| Crystal | Space group | Functional | Bulk modulus [GPa] |
|---|---|---|---|
| ordered CsCdI2.5Br0.5 | I4/mmm, tetragonal | DFT-LDA | 27 |